Simulation summary

Q: What does r²SCAN+rVV10 give for InSn4Sb7 (P3m1, #156)?
A: The imaginary part of the interband dielectric function averaged over 800–2500 nm is 119.3, the mean absorption cross section per unit volume of a small sphere in water at wavelengths from 700 to 1350 nm is 1.3 μm² per μm³ and the mean absorption cross section per unit volume of a small sphere in water at wavelengths from 400 to 700 nm is 6.0 μm² per μm³.

Q: What does r²SCAN give for ZnAl2 (Cmcm, #63)?
A: The imaginary part of the interband dielectric function averaged over 800–2500 nm is 123.9, the mean absorption cross section per unit volume of a small sphere in water at wavelengths from 700 to 1350 nm is 0.6 μm² per μm³ and the mean absorption cross section per unit volume of a small sphere in water at wavelengths from 400 to 700 nm is 2.1 μm² per μm³.

Q: What does r²SCAN give for Hg2In3 (I-43d, #220)?
A: The imaginary part of the interband dielectric function averaged over 800–2500 nm is 84.1, the mean absorption cross section per unit volume of a small sphere in water at wavelengths from 700 to 1350 nm is 1.7 μm² per μm³ and the mean absorption cross section per unit volume of a small sphere in water at wavelengths from 400 to 700 nm is 8.8 μm² per μm³.

Task: estimate the r²SCAN result for MgPtSi (Pnma).
Answer: imaginary part of the interband dielectric function averaged over 800–2500 nm 39.0, mean absorption cross section per unit volume of a small sphere in water at wavelengths from 700 to 1350 nm 4.3 μm² per μm³ and mean absorption cross section per unit volume of a small sphere in water at wavelengths from 400 to 700 nm 21.5 μm² per μm³

Q: What does r²SCAN give for Nd3GeS2 (Immm, #71)?
A: The imaginary part of the interband dielectric function averaged over 800–2500 nm is 6.3, the mean absorption cross section per unit volume of a small sphere in water at wavelengths from 700 to 1350 nm is 12.9 μm² per μm³ and the mean absorption cross section per unit volume of a small sphere in water at wavelengths from 400 to 700 nm is 16.3 μm² per μm³.

Task: estimate the r²SCAN+rVV10 result for Sn3S4 (Pm-3m, #221).
Answer: imaginary part of the interband dielectric function averaged over 800–2500 nm 5.3, mean absorption cross section per unit volume of a small sphere in water at wavelengths from 700 to 1350 nm 15.1 μm² per μm³ and mean absorption cross section per unit volume of a small sphere in water at wavelengths from 400 to 700 nm 8.8 μm² per μm³

Q: What does r²SCAN+rVV10 give for TaC (P63/mmc)?
A: The imaginary part of the interband dielectric function averaged over 800–2500 nm is 60.2, the mean absorption cross section per unit volume of a small sphere in water at wavelengths from 700 to 1350 nm is 3.1 μm² per μm³ and the mean absorption cross section per unit volume of a small sphere in water at wavelengths from 400 to 700 nm is 20.8 μm² per μm³.